Ba2Ru3O8 (space group C2/m) by MS-B86bl → density of states within about 0.4 eV of the Fermi energy 0.624 states/eV per atom
AlIrNbLi (space group P4̄3m, cubic) by optPBE-vdW → density of states within about 0.4 eV of the Fermi energy 0.402 states/eV per atom, energy relative to the ordered F4̄3m structure 306.8 meV atom⁻¹
SnAl₂SrBa₂O₉ (space group P3̄m1, trigonal), +2.25% biaxial strain in the (0001) plane by TM (remark: doubtful: the average over energy may be far from the value at the Fermi level itself, and can even change the other way) → density of states within about 0.4 eV of the Fermi energy 0.685 states/eV per atom
Zr2W3TiC6 (space group P4mm), +2% biaxial strain in the (100) plane by r²SCAN-L → density of states within about 0.4 eV of the Fermi energy 0.390 states/eV per atom
C₄N₅S₃ (space group P1̄, triclinic), at 4 GPa by r²SCAN+D3(BJ) → density of states within about 0.4 eV of the Fermi energy 0.146 states/eV per atom
CrAs₂ (space group Pa3̄, cubic) by PBEsol+SOC → density of states within about 0.4 eV of the Fermi energy 0.867 states/eV per atom, largest local spin magnetic moment μ_spin 2.823 μB, maximum absolute local orbital moment 0.028 μB
ordered Zr₀.₅Ti₀.₅Ir₂Cu (space group P4/mmm, tetragonal), at 8 GPa by PBEsol → density of states within about 0.4 eV of the Fermi energy 0.689 states/eV per atom
Ge₅Te₇ (space group C2/m, monoclinic) by PBEsol (remark: doubtful) → density of states within about 0.4 eV of the Fermi energy 0.511 states/eV per atom